Computed values

dissociation of adsorbed CH₃OH into adsorbed CH₃O and H on F-precovered Ir(211) (12.8 F atoms per nm²), 1.09 nm² cell by r2SCAN+rVV10//rev-vdW-DF2 (remark: the same calculation in rev-vdW-DF2 missed its lab check on clean surfaces' barriers; the barrier may be far too high, as the path may not begin at the reactant's lowest pose) → activation energy from the adsorbed reactant 1.52 eV, coverage-induced shift of the transition-state energy from its clean-surface value, both relative to the gas phase 0.55 eV
the reaction Ru(CH2CHCHCH2)(PhEt)* → Ru(PhEt)* + CH2CHCHCH2* on Ru(0001) precovered with 7.5 CO per nm², 1.59 nm² cell, PhEt: ethylbenzene by optB88-vdW//rev-vdW-DF2 (remark: the same calculation in rev-vdW-DF2 missed its lab check on clean surfaces' barriers; an adsorbate's ring lies on the surface, and has nearly left its metal; an adsorbed state may be short-lived; a lower path may have been missed; only an estimate, as no saddle converged) → activation energy from the adsorbed reactant 1.48 eV
reaction CH3OH* → CH3* + OH* on Rh(211) precovered with 1.7 hfac per nm², 1.78 nm² cell, hfac: hexafluoroacetylacetonate by RPBE//rev-vdW-DF2 (remark: the layer has a lower arrangement that the search missed; the search may have missed a lower arrangement of the layer) → activation energy from the adsorbed reactant 1.57 eV, reverse barrier height, Eb,rev, from products at infinite separation on the surface 2.13 eV
Mo(CH₂CHCH₂)₄(a) → Mo(CH₂CHCH₂)₃(a) + CH₂CHCH₂(a) on hydrogen-precovered molybdenum (110) at 11.4 H nm⁻², 1.75 nm² cell by RPBE//rev-vdW-DF2 (remark: the reactant is unbound in this method, so this means little) → activation energy from the adsorbed reactant 0.91 eV